DFT results

monoclinic MgMn3SeSTe2 (space group Pm, no. 6) by HSEsol (remark: not the ground state) => largest local magnetic moment (spin contribution) 4.530 Bohr magnetons
orthorhombic BaCu3O4 (space group Cmmm, no. 65), (010) in-plane biaxial strain of +1% by HSE06 (remark: doubtful) => largest local magnetic moment (spin contribution) 0.647 Bohr magnetons